Calculated properties

formula; space group; case; method; result
Cu3TiTa3O11; Cc; temperature: 300; Boltzmann equation in r2SCAN; "orientation-averaged phonon thermal conductivity at room temperature from r²SCAN Boltzmann transport calculations 1.61 W/mK; lattice thermal conductivity along the least conductive direction at room temperature (BTE, r2SCAN) 1.29 W/mK; κL anisotropy (max/min) at room temperature from the r²SCAN phonon BTE 1.70; average frequency-normalised phonon linewidth at room temperature (Boltzmann transport, r2SCAN) 5.17 %; off-diagonal fraction κOD/κL at room temperature (BTE, r2SCAN) 47.59 %"
BeAl2SiN4; I-4; temperature: 300; Boltzmann equation in r2SCAN; "orientation-averaged phonon thermal conductivity at room temperature from r²SCAN Boltzmann transport calculations 132.43 W/mK; r2SCAN phonon thermal conductivity κph in the direction of poorest heat conduction at room temperature 124 W/mK; κL anisotropy (max/min) at room temperature from the r²SCAN phonon BTE 1.10; average frequency-normalised phonon linewidth at room temperature (Boltzmann transport, r2SCAN) 0.20 %; off-diagonal fraction κOD/κL at room temperature (BTE, r2SCAN) 0.00 %"
Zn2AuInTe4; I-42m; temperature: 300; Boltzmann equation in r2SCAN; "orientation-averaged phonon thermal conductivity at room temperature from r²SCAN Boltzmann transport calculations 1.03 W/mK; lattice thermal conductivity along the least conductive direction at room temperature (BTE, r2SCAN) 0.82 W/mK; κL anisotropy (max/min) at room temperature from the r²SCAN phonon BTE 1.38; average frequency-normalised phonon linewidth at room temperature (Boltzmann transport, r2SCAN) 4.46 %; off-diagonal fraction κOD/κL at room temperature (BTE, r2SCAN) 9.26 %"
MgAlAsSe; Pmn21; temperature: 300; Boltzmann equation in r2SCAN+rVV10; "orientation-averaged phonon thermal conductivity at room temperature from r²SCAN Boltzmann transport calculations 22.23 W/mK; κ_lat along the lowest-conductivity axis (T = 300 K, r2SCAN+rVV10) 17.8 W/mK; κL anisotropy (max/min) at room temperature from the r²SCAN phonon BTE 1.53; average frequency-normalised phonon linewidth at room temperature (Boltzmann transport, r2SCAN) 0.52 %; off-diagonal fraction κOD/κL at room temperature (BTE, r2SCAN) 0.25 %"
Y2CF2; P63mc; temperature: 300; Boltzmann equation in r2SCAN; "orientation-averaged phonon thermal conductivity at room temperature from r²SCAN Boltzmann transport calculations 5.05 W/mK; r2SCAN phonon thermal conductivity κph in the direction of poorest heat conduction at room temperature 1.76 W/mK; maximum-to-minimum directional phonon thermal conductivity ratio at room temperature from the r²SCAN functional 3.8; mean relative phonon linewidth at room temperature (r2SCAN) 2.2 %; off-diagonal fraction κOD/κL at room temperature (BTE, r2SCAN) 8.84 %"
CsKCdSiTe4; C2/c; temperature: 300; Boltzmann equation in r2SCAN; "orientation-averaged phonon thermal conductivity at room temperature from r²SCAN Boltzmann transport calculations 0.25 W/mK; lattice thermal conductivity along the least conductive direction at room temperature (BTE, r2SCAN) 0.21 W/mK; κL anisotropy (max/min) at room temperature from the r²SCAN phonon BTE 1.40; mean relative phonon linewidth at room temperature (r2SCAN) 7.8 %; wave-like tunneling fraction of the lattice thermal conductivity at room temperature calculated with r2SCAN 50 %"
Sn3Ta4O13; R3; temperature: 300; Boltzmann equation in r2SCAN; "orientation-averaged phonon thermal conductivity at room temperature from r²SCAN Boltzmann transport calculations 1.33 W/mK; lattice thermal conductivity along the least conductive direction at room temperature (BTE, r2SCAN) 1.09 W/mK; κL anisotropy (max/min) at room temperature from the r²SCAN phonon BTE 1.33; mean relative phonon linewidth at room temperature (r2SCAN) 4.6 %; off-diagonal fraction κOD/κL at room temperature (BTE, r2SCAN) 36.87 %"
ZrSn2O6; Cmmm; temperature: 300; Boltzmann equation in r2SCAN; "orientation-averaged phonon thermal conductivity at room temperature from r²SCAN Boltzmann transport calculations 24.80 W/mK; r2SCAN phonon thermal conductivity κph in the direction of poorest heat conduction at room temperature 19.8 W/mK; κL anisotropy (max/min) at room temperature from the r²SCAN phonon BTE 1.68; average frequency-normalised phonon linewidth at room temperature (Boltzmann transport, r2SCAN) 1.11 %; off-diagonal fraction κOD/κL at room temperature (BTE, r2SCAN) 3.00 %"